Calculated properties

tetragonal NaCsSe (P4/nmm, #129) by DFT (r2SCAN) → magnetization M 0.0 μ_B/atom